Within HSE12, SiN2 (space group Pa-3) (+2.4% uniaxial strain along [001], other dimensions held) is found to have a calculated band gap E_g of 7.1 eV.

ScOI (space group C2/m) (-1% biaxial strain in the (100) plane) was studied in DFT-LDA, where its directionally averaged hole effective mass (harmonic mean) equals 0.695 mₑ.

Within EAM (force field), PtNi2Cu3 (space group Amm2) is found to have a G_VRH of 60.01 GPa, a VRH-averaged elastic modulus E of 160.2 GPa, a Voigt-Reuss-Hill Poisson ratio ν_VRH of 0.335, a longitudinal sound velocity v_l (polycrystalline) of 4.491 km/s, a polycrystalline shear wave velocity of 2.236 km/s and a Debye characteristic temperature from elastic data of 330.0 K.

V2Cr3 (space group I4/mmm) was studied in r2SCAN-L, where its near-Fermi-level density of states (DOS, window half-width ≈ 0.2 eV) equals 0.681 states/eV per atom.

ThCr2Si2-type NpCo2Si2 was studied in DFT (r2SCAN) (remark: not the ground state), where its net spin moment equals 0.8 Bohr magnetons per atom.

TiNb (space group Pmmn) was studied in PET-OMat-S (machine-learned potential), where its incompressibility equals 121 GPa.

SiF4 (space group C2/c) (+2% biaxial strain in the (001) plane) was studied in rVV10, where its electron band mass equals 0.63 mₑ.

Within WC, Cd2ZnS2Se (space group P3m1) (at 4.5 GPa) is found to have an electron band mass of 0.10 mₑ.